DFT results

1. layer-ordered yttrium-substituted HfO2 in the polar oIII phase (Pca2_1, 12.5 cat.% dopant filling consecutive cation planes in turn normal to a, compensated by V_O on 3.12% of the O sublattice), stress-free, Hf28Y4O62 cell, single domain, axis 1 the long one and 3 along the polarization as counted from fluorite: PBEsol (remark: not checked against measurements) C11 358 GPa, C22 377 GPa, C33 372 GPa, C23 129 GPa, C13 119 GPa, C12 148 GPa
2. 4H-carborundum, interstitial Si (Si_i), 4H polytype, charge -2, on the Si site with 4 C at 1.88 to 1.89 Å, atom: Si with 2 C at 1.83 to 1.90 Å and 4 Si at 2.03 to 2.56 Å, part of the defect: r²SCAN ΔSCF (remark: such values missed their lab check; the frozen core may make Si's shifts 10 to 20% too large) Si 2p BE shift referenced to the mean over Si sites in the pristine host -3.17 eV, initial-state contribution to the Si 2p core-level shift relative to the average over Si sites in the perfect crystal -2.64 eV, final-state contribution to the Si 2p core-level shift relative to the average over Si sites in the perfect crystal -0.53 eV
3. ZrCuSi2 in P4/nmm, No. 129, r2SCAN structure: LAK + Boltzmann transport with a constant mean free path (remark: not checked against measurements) transverse orbital magnetoresistance ratio averaged over three axes for field times mean free path of 100 T nm 2.2 %, transverse orbital magnetoresistance ratio averaged over three axes for field times mean free path of 1000 T nm 51 %, three-axis-averaged longitudinal orbital magnetoresistance at Bλ = 100 T·nm 1.2 %, three-axis-averaged longitudinal orbital magnetoresistance at Bλ = 1000 T·nm 18 %
4. In-Zn-O in the amorphous phase (In:Zn at. ratio 1:2), O atom (bonded to 3 In and 1 Zn; 2.80 Å from the defect) at an O vacancy holding two H (charge 0; as two H on metals; the missing O was bonded to 2 In and 2 Zn; nearest metals Zn at 1.9 Å, In at 2.1 Å, In at 2.2 Å, Zn at 3.0 Å and Zn at 3.3 Å): HSE06 on r²SCAN geometries (remark: such values missed their lab check; a learned potential made the glass) ¹⁷O quadrupole coupling constant (C_Q) 2.61 MHz
5. substitutional chlorine impurity (Cl_O) in amorphous In-Ga-Zn-O of composition In:Ga:Zn = 2:1:1, at an O site originally bonded to Ga at 1.86 Å, Ga at 1.88 Å, Zn at 2.10 Å, In at 2.14 Å: HISS (remark: a learned potential made the glass; not checked against measurements; one site in one model) charge-state transition level (+1/-1) under the CBM -1.13 eV
6. bilayer of α-In2Se3 (fourfold side up) on α-In2Se3 (fourfold side down) in AbBcA AcBbA stacking, under a vertical pressure of 8 GPa, sites lettered from the bottom, anions in capitals: LDA (remark: not checked against measurements; rough, as the gap is nearly or fully closed; a layer's own planes slip at some shifts, so it may keep its form only by symmetry; the stacking is a saddle in r2SCAN+rVV10 once the layers' own planes may shear) energy (enthalpy) relative to AbBcA BaCcB stacking 682.32 meV per unit cell, interlayer distance between facing atomic planes 3.079 Å
7. unfunctionalized GaN(10-10), ordered monolayer of the thiol C8H18S (R-SH → RS* + H*, R = octyl, H* on a surface anion), 2.43 molecules per nm², 2 per cell: rev-vdW-DF2 (remark: this kind of calculation missed its lab check) SAM thickness (uncoated surface's top atom to molecules' top atom, H atoms excluded) 6.8 Å
8. nickel monosilicide (NiSi) in Pnma, No. 62, MnP-type structure, axes b < a < c, in uniaxial strain normal to (100), lateral lattice held: r²SCAN elastic strain energy per atom under a tensile strain of 18% 239.7 meV atom⁻¹, elastic strain energy per atom under a tensile strain of 21% 303.3 meV atom⁻¹, elastic strain energy per atom under a tensile strain of 24% 367.1 meV atom⁻¹, elastic strain energy per atom under a tensile strain of 27% 428.0 meV atom⁻¹
9. gas-phase reaction Pb(OMe)2 → PbH(OMe) + HCHO: CCSD(T)//PBE0-D3(BJ) (remark: not checked against measurements) reaction enthalpy at 298 K 145.0 kJ/mol
10. SrPd2Si2 in I4/mmm, No. 139, r2SCAN structure: LAK + Boltzmann transport with a constant mean free path (remark: the same calculation in r2SCAN missed its lab check; a component's sign depends on the scattering that is assumed) ordinary low-field Hall coefficient RH for B ∥ a at 295 K (negative for electrons) 0.277 ×10⁻¹⁰ m³/C, RH (ordinary, B → 0, B ∥ c, T = 295 K, negative if electron-like) 0.586 ×10⁻¹⁰ m³/C, directionally averaged low-field Hall coefficient R0 at T = 295 K 0.380 ×10⁻¹⁰ m³/C
11. amorphous InGaZnO4 of low density (5.53 g/cm³), In atom (bonded to 6 O; 2.53 Å from the defect) at interstitial H (charge -1; as H on metal; nearest metals Ga at 1.6 Å, In at 2.5 Å, In at 2.5 Å, Zn at 2.6 Å and Ga at 2.6 Å): r²SCAN (remark: not checked against measurements; a learned potential made the glass; usually not the lowest form at this charge; without the cell's charged background, about 0.2 eV higher per unit of positive charge; with the core hole its sign may differ) In 1s binding energy shift without final-state effects, relative to the In average in the defect-free film 0.21 eV, In 1s binding energy shift without final-state effects, relative to the same atom in the absence of the defect 0.03 eV
12. In-Ga-O in the amorphous phase (In:Ga at. ratio 1:1), Ga atom (bonded to 4 O; to 5 O without the defect; 2.29 Å from the defect) at an O vacancy (charge +2; the missing O was bonded to 3 In and 1 Ga; nearest metals In at 2.2 Å, Ga at 2.3 Å, In at 2.5 Å, In at 2.6 Å and Ga at 3.8 Å): r²SCAN (remark: such values missed their lab check; a learned potential made the glass) ⁷¹Ga quadrupole coupling constant (C_Q) 13.2 MHz, asymmetry parameter of the nuclear quadrupole interaction 0.56
13. gas-phase ion-pair formation e⁻ + tBuCl → CH3CClCH3⁺ + CH3⁻ + e⁻, parent molecule: tert-butyl chloride: B2GP-PLYP-D3(BJ)//ωB97X-D3(BJ) (remark: not checked against measurements) thermochemical onset at 0 K 10.82 eV
14. O vacancy with added H near the amorphous Al2O3/amorphous InGaZn4O7 interface, 2.2 Å into the amorphous InGaZn4O7 from interface 1: HSE06 (remark: one site in one model; a lower structure may be missing; the passivant doesn't stay bonded at the defect; includes a wider rearrangement of the stack; its depth differs with its charge; not checked against measurements) hydrogen binding energy with respect to interstitial H 6.9 Å into amorphous InGaZn4O7 (positive = bound), Fermi level at the valence-band maximum of amorphous InGaZn4O7 -0.72 eV, binding energy of H relative to interstitial H at 6.9 Å into the amorphous InGaZn4O7, positive for bound, EF at the a-InGaZn4O7 midgap -0.72 eV
15. dehydrated a-SiO2 surface carrying free OH groups (1.4 per nm²) alongside strained, exposed Si atoms, surface Si atom (bonded to 4 O, and to S of the adsorbate; 1.5 Å below the adsorbate-free surface's top heavy atom) beside intact adsorbed PhSH, coverage 0.69 per nm²: r²SCAN on r²SCAN+rVV10 geometries (remark: one small patch, and a learned potential made the glass; the surface is metastable, as it has a lower form) ground-state Bader charge of Si 3.16 e, q_Bader(Si) with the core hole (hole charge included) 3.04 e
16. first intermediate in the aqueous cleavage of the Si-O bond of Si(OSiH3)F2-OSiH3 (a cluster model of SiO2) by water (helped by NH4⁺), 3 further explicit waters, etchant at 1 mol/L, associative path; at this point: adduct: B3LYP-D4/C-PCM Si(central)–O(leaving) bond length 1.644 Å
17. one Nb atom replacing one Si atom 1.5 Å under the Si-terminated (111) face of CoSi2: r²SCAN+rVV10 on rescaled rev-vdW-DF2 geometries (remark: the same calculation in rev-vdW-DF2 missed its lab check on pure metals; the thin clean slab is slightly more stable with its upper planes slid) Nb-for-Si substitution energy vs. solid niobium and silicon 0.60 eV, energy change on moving the impurity to this site from an equivalent site 6.1 Å below the surface -0.01 eV
18. monoclinic HfO2 in P21/c, Si on Hf's site next to a vacancy of Hf, in the lowest form on its migration path: HSE06 (remark: a rival form or path lies close; not checked against measurements) lowest eigenvalue of the elastic dipole tensor in charge state -4, with the Fermi level at the VBM (positive for lattice expansion) 4.5 eV, intermediate principal component of the defect elastic dipole in charge state -4, Fermi energy at the valence-band maximum, positive for a defect that expands the host 7.8 eV, maximum eigenvalue of the elastic dipole tensor Pij for q = -4 and EF = E_VBM (positive = expansive) 23.8 eV
19. gaseous MoCl3I, name: trichloroiodomolybdenum: ωB97M-V//ωB97X-D3(BJ) weight of Mo-centered 4d orbitals in the relaxed anion's excess-electron orbital 61 %, weight of Cl-centered 3p orbitals in the relaxed anion's excess-electron orbital 19 %, weight of I-centered 5p orbitals in the relaxed anion's excess-electron orbital 16 %, r.m.s. radius of the attached electron's orbital in the geometry-optimised anion 1.9 Å
20. fluorine substituting for oxygen in amorphous Ga2O3, at an O site originally bonded to Ga at 1.86 Å, Ga at 1.89 Å, Ga at 1.96 Å, Fermi level at the conduction band minimum, against ½F2 and ½O2: HISS (remark: a learned potential made the glass; not checked against measurements; one site in one model) formation energy of the defect in the +1 charge state 0.81 eV
21. CH3N(CH3)CHCHN(CH3)CH3 adsorbed on Ni-terminated δ-Ni2Si(100) (axes b < a < c): optB88-vdW//rev-vdW-DF2 (remark: the same calculation in rev-vdW-DF2 missed its lab check) adsorbate binding energy (negative = attractive) -2.43 eV, formation energy w.r.t. CH4(g) + NH3(g) + H2(g) 4.31 eV
22. vacant O site at the 180° domain wall lying in the (010) plane of the polar o-phase (Pca2₁) of Hf0.5Zr0.5O2, with the tetragonal pattern reversed and the polar layers in register, which is locally Pbca, cations ordered in planes that alternate along c, charge 0, defect at (0.25, 0.75, 0.25) of the non-polar parent's cell, 3-fold O site, one defect per 53 Å² of wall, wall moving with oxygen crossing the cation plane: PBEsol on r²SCAN+rVV10 geometries (remark: not checked against measurements) barrier to the wall stepping through the defect in the more favourable direction 0.664 eV, Eb (wall step through the defect, harder direction) 0.731 eV, Ea for domain-wall motion past the defect (overall, easy direction) 0.770 eV, overall energy barrier for the domain wall to pass the defect, harder direction 0.787 eV, pristine-wall migration barrier for the same area of wall 0.729 eV
23. aluminium (Al) in Fm-3m, No. 225, fluorine interstitial at a coherent twin boundary (CTB) lying on (111): RPBE on rescaled r²SCAN geometries (VASP) (remark: not checked against measurements) segregation energy for the most stable site in the planar fault, with negative values meaning binding -0.027 eV
24. gas-phase W(CO)4(PH3) fragmentation yielding W(CO)4 and PH3: r²SCAN-D4//ωB97X-D3(BJ) (remark: not checked against measurements) bond dissociation energy at 0 K 1.62 eV
25. gaseous TiF4(PH3), name: tetrafluoro(phosphine)titanium: binary-encounter-Bethe (BEB) theory on Hartree-Fock orbitals with an ωB97M-V threshold (remark: not checked against measurements; Hartree-Fock's electronic state may differ from DFT's) total ionisation cross section σ_ion for 100 eV electrons 10.2 Å², total ionisation cross section σ_ion for 200 eV electrons 9.06 Å², total ionisation cross section σ_ion for 500 eV electrons 5.85 Å², total ionisation cross section σ_ion for 1000 eV electrons 3.69 Å²
26. In-Ga-Zn oxide (amorphous, 3:1:1 metal atomic ratio), O atom (bonded to 4 In; to 3 In without the defect; 2.61 Å from the defect) at interstitial H (charge -1; as H on metal; nearest metals In at 1.8 Å, Ga at 1.9 Å, In at 2.8 Å, In at 3.0 Å and In at 3.2 Å): r²SCAN (remark: not checked against measurements; a learned potential made the glass; usually not the lowest form at this charge; without the cell's charged background, about 0.2 eV higher per unit of positive charge; with the core hole its sign may differ) O 1s binding energy shift without final-state effects, relative to the O average in the defect-free film -0.13 eV, O 1s binding energy shift without final-state effects, relative to the same atom in the absence of the defect -0.06 eV
27. ZrO2 in Pca21, Be on Zr's site: r²SCAN with HSE06 band edges (remark: a further charge may be stable) highest stable charge state 0.00 e, lowest stable net charge -2 e
28. CH3CH2CH3 adsorbate on the silicon-terminated (112) face of tetragonal-phase MoSi2: rev-vdW-DF2 (remark: this method missed its lab check on binding energies) Gibbs adsorption energy within the harmonic approximation at 200 °C and 10 Pa 0.75 eV, Gibbs adsorption energy within the harmonic approximation at 300 °C and 10 Pa 0.96 eV, Gibbs adsorption energy within the harmonic approximation at 400 °C and 10 Pa 1.17 eV
29. Al/Mo(110), single adatom at a close-packed step: transition-state theory on RPBE with r²SCAN+rVV10's prefactor (remark: the same calculation in r2SCAN+rVV10 missed its lab check on barriers) hopping rate per path along the step edge, at its foot, at 25 °C 140000 s⁻¹, hopping rate per path along the step edge, at its foot, at 100 °C 4.4e+06 s⁻¹, hopping rate per path along the step edge, at its foot, at 250 °C 2.3e+08 s⁻¹, hopping rate per path along the step edge, at its foot, at 400 °C 2.1e+09 s⁻¹
30. H2 on the (0001) surface of ruthenium precovered with 11.8 oxygen atoms per nm², 1.02 nm² cell: rev-vdW-DF2 (remark: this method missed its lab check on clean surfaces; a stray imaginary mode, so a lower structure may lie near) adsorbate binding energy (negative = attractive) -0.07 eV
31. zirconium disilicide (ZrSi2) in Cmcm, No. 63: RPBE on rescaled r²SCAN geometries enthalpy of formation -0.63 eV per atom; vs experiment: formation enthalpy -158.99 kJ/mol
32. the gas-phase dissociative electron attachment e⁻ + BH2Et → BHEt⁻ + H: ωB97M-V//ωB97X-D3(BJ) (remark: not checked against measurements; a ground state's spin is unsure) thermochemical onset at 0 K 4.28 eV